Computed values

Sc2YLaO6 in No. 8 (-1% isotropic strain within the (001) plane) was studied in PBE, where its calculated bandgap equals 3.23 eV. ZrTiSi2 in Pmc21 (+1% uniaxial strain along [001]) was studied in PBEsol, where its calculated bandgap equals 0.00 eV. Within r2SCAN+D3(BJ), NbW2C3 in No. 164 is found to have a calculated bandgap of 0.00 eV. AlInO3 in No. 155 was studied in GW (G₀W₀@PBE), where its calculated bandgap equals 4.26 eV.